* Sc2InSb (space group I-4m2): r2SCAN meta-GGA bulk modulus 74 GPa
* Fe6OF11 (space group P1): r²SCAN+U bulk modulus 114 GPa
* SnMnY2O6 (space group R3, No. 146): r²SCAN+U bulk modulus 138 GPa
* IrSi64 (space group R-3m, No. 166): r2SCAN meta-GGA bulk modulus 97 GPa
* In2Sr3Ge4 (space group C2/m, No. 12): r2SCAN meta-GGA bulk modulus 47 GPa
* TaMn2Ba3O9 (space group C2/m, No. 12): r²SCAN+U bulk modulus 155 GPa
* Y4Zn3Al (space group Pmmm): r2SCAN meta-GGA bulk modulus 66 GPa
* Mn4Nb5P4 (space group I4/m, No. 87): r2SCAN meta-GGA bulk modulus 186 GPa
* AlGa2CuCa (space group I-4m2, No. 119): r2SCAN meta-GGA bulk modulus 73 GPa
* YBa5Se6 (space group C2/m, No. 12): r²SCAN+rVV10 bulk modulus 46 GPa
* ZnTi3B4 (space group Pmmm, No. 47): r2SCAN meta-GGA bulk modulus 201 GPa
* ScB9N (space group R-3m, No. 166): r2SCAN meta-GGA bulk modulus 233 GPa
* HfRu2Si (space group Fm-3m, No. 225): r2SCAN meta-GGA bulk modulus 247 GPa
* Au3Nb (space group P4/mmm, No. 123): r2SCAN meta-GGA bulk modulus 166 GPa
* Rh2FeSn (space group I4/mmm): r2SCAN meta-GGA bulk modulus 200 GPa
* W3Ta (space group P4/mmm, No. 123): r2SCAN meta-GGA bulk modulus 292 GPa
* LaYP2O8 (space group P-3m1, No. 164): r2SCAN meta-GGA bulk modulus 110 GPa
* La2FeCo3 (space group Cmcm): r2SCAN meta-GGA bulk modulus 68 GPa
* Pt5Mn (space group P4/mmm, No. 123): r2SCAN meta-GGA bulk modulus 236 GPa
* ReCr2O6 (space group P42/mnm, No. 136): r²SCAN+U bulk modulus 237 GPa
* Cu3SnSe3S (space group Cm): r2SCAN meta-GGA bulk modulus 71 GPa
* La3Ba2Te6 (space group C2/m, No. 12): r²SCAN+rVV10 bulk modulus 34 GPa
* Cu5(NH3)4(CN)6 (space group P21/c): r²SCAN+rVV10 bulk modulus 32 GPa
* C20H6F8N6O6 (space group P-1): r²SCAN+rVV10 bulk modulus 14 GPa